DFT results

1. Si4O5N2/Si(001), N atom (bonded to 3 Si at 1.70 to 1.77 Å; 2.5 Å from the defect's centre; 0.4 Å into the amorphous Si4O5N2 from the interface) at an O vacancy with added NH (charge 0; 0.2 Å into the amorphous Si4O5N2 from the interface) in a stack: HSE06 ΔSCF (remark: atoms' shifts narrowly missed their lab check; one small model of the interface) EB − ⟨EB⟩ for N 1s (average taken inside the amorphous Si4O5N2 without the defect) -0.65 eV
2. DMAI adsorbed on bare Al(111), coverage 0.91 per nm², intact: rev-vdW-DF2 shortest O(adsorbate)-Al(surface) bond length 1.88 Å
3. theta-Al2O3, migration of the Ru interstitial, path: the lowest for long-range travel along one line, charge +1: hybrid DFT (HSE06) (remark: the supercell may bias an open shell's anisotropy; a doubtful electronic state; not checked against measurements) dE_m/dε for in-plane biaxial strain, (001) plane (ε > 0 in tension) -15 meV/%, strain sensitivity of the diffusion (migration) barrier, ∂Em/∂ε, uniaxial stress along [100], tension positive 10 meV/%
4. bare germanium (001) surface with a 2×1 reconstruction, band of the twist of SiH2 bonded to C and Ge (mixed with the rock of CH3 bonded to Si; one mode per cell) at the reacting site after the step SiH3CH3(g) → SiH2CH3* + H* (at the two atoms of one dimer (bare Ge and bare Ge)), 2.6 nm² cell: r2SCAN+rVV10 (remark: not checked against measurements; the product may have lower forms) infrared band strength per cell for out-of-plane polarisation 0.0 km/mol